Simulation summary

Crystal & Symmetry & System & Method & Remark & Surface energy γ [J/m^2] & expt. \\
\hline
L10 NiPt & P4/mmm & (101) surface, 13.0 Å film & CHGNet 0.3.0 (machine-learned potential) & - & 1.24 & - \\
In3La & Pm-3m, No. 221 & (111) surface plane, 13.9 Å film & PBE & - & 0.68 & - \\
zincblende aluminium antimonide & - & (110) surface plane, 13.2 Å film & PBE & - & 0.55 & - \\
Ca2H6Os & Fm-3m, No. 225 & (111) surface plane, 4.1 Å film & r2SCAN & doubtful: it includes the strain energy of another functional's geometry & 0.60 & - \\
Al4CuPt & I422, No. 97 & (100) surface plane, 12.1 Å film & revPBE & doubtful: it includes the strain energy of another functional's geometry & 1.44 & - \\
AlB2N3 & Cc, No. 9 & (010) surface plane, 8.0 Å film & PBEsol & - & 2.29 & - \\
RuNiCu & I4mm & (110) surface, 7.3 Å film & MACE-MPA-0 (machine-learned potential) & - & 2.05 & - \\
AlAs2Ga3P2 & Cm, No. 8 & (010) surface plane, 8.0 Å film & PBE & - & 0.66 & - \\
NaNbO3 & R3c & (11-20) surface, 8.2 Å film & BLYP & doubtful: it includes the strain energy of another functional's geometry & 0.86 & - \\
NiRuSi4 & P4/mmm, No. 123 & (101) surface plane, 9.5 Å film & PBEsol & - & 1.38 & - \\
C3HfTa2 & P-3m1, No. 164 & (10-10) surface plane, 5.5 Å film & PBEsol & - & 4.10 & - \\
ordered Mg0.5Zn0.5O & P3m1, No. 156 & (11-20) surface plane, 9.8 Å film & PBE & doubtful: it includes the strain energy of another functional's geometry & 1.15 & - \\
anti-CdI2-type dititanium monoxide & - & (10-11) surface plane, 11.4 Å film & PW91 & doubtful: it includes the strain energy of another functional's geometry & 1.56 & - \\
MnP-type iridium monosilicide & - & (100) surface plane, 8.3 Å film & PBE & doubtful: it includes the strain energy of another functional's geometry & 2.57 & - \\
CuInSSe & Cc, No. 9 & (010) surface plane, 12.2 Å film & PBE & - & 0.33 & - \\
monoclinic Nb6C5 & C2/m & (110) surface, 13.6 Å film & PBE & - & 2.69 & - \\
AgCoCu3 & Imm2, No. 44 & (010) surface plane, 3.6 Å film & revPBE & doubtful: it includes the strain energy of another functional's geometry & 1.43 & - \\
chalcopyrite ZnSnP2 & I-42d & (110) surface, 3.9 Å film & PET-OMat-S (machine-learned potential) & - & 0.57 & - \\
B20 nickel monosilicide & - & (001) surface plane, 6.7 Å film & PBEsol & - & 1.12 & - \\
GeO4Ti & Cmmm, No. 65 & (100) surface plane, 12.8 Å film & LDA & doubtful: it includes the strain energy of another functional's geometry & 0.85 & - \\
In3As2Sb & P3m1 & (11-20) surface, 4.4 Å film & PBEsol & - & 0.40 & - \\
CoFeNi & I4mm, No. 107 & (110) surface plane, 5.2 Å film & MEAM (force field) & - & 2.12 & - \\
rhombohedral elemental bismuth & R-3m, No. 166 & (11-20) surface plane, 6.9 Å film & PBE & - & 0.37 & Bi (phase not stated): mean surface energy 0.55 J/m² (523 K, approximate value) \\
lithium iodide (LiI) & Fm-3m, No. 225 & (001) surface plane, 5.9 Å film & MACE-MPA-0 (machine-learned potential) & - & 0.07 & - \\
hafnium(IV) oxide (HfO2) & Pbca, No. 61 & (001) surface plane, 10.1 Å film & PBEsol & - & 1.72 & - \\
BaCdFSb & P4/nmm, No. 129 & (100) surface plane, 7.0 Å film & PET-MAD-S 1.6 (machine-learned potential) & - & 0.59 & - \\
CoNi3 & P63/mmc, No. 194 & (0001) surface plane, 6.0 Å film & EAM (force field) & - & 2.38 & - \\
Al3AsIn2P4 & R3m, No. 160 & (11-20) surface plane, 6.0 Å film & LDA & doubtful: it includes the strain energy of another functional's geometry & 0.98 & - \\
HgMg2Te4Zn & R3m, No. 160 & (11-20) surface plane, 6.9 Å film & RPBE & doubtful: it includes the strain energy of another functional's geometry & 0.22 & - \\
anti-CdI2-type disilver monofluoride & - & (11-20) surface plane, 7.4 Å film & revPBE+D3(BJ) & doubtful: it includes the strain energy of another functional's geometry & 1.21 & - \\
TiSiO4 & Cmmm & (010) surface, 15.9 Å film & PBE & - & 0.97 & - \\
Al3AsSb2 & Imm2, No. 44 & (010) surface plane, 6.4 Å film & PBE+D3(BJ) & doubtful: it includes the strain energy of another functional's geometry & 0.82 & - \\